First-principles data

1. MnOZr<sub>3</sub> [Pm-3m], -3% uniaxial strain along [110]: CHGNet 0.3.0 (machine-learned potential) strain energy 4.786 meV atom⁻¹, uniaxial tensile stress (negative in compression) -2.735 GPa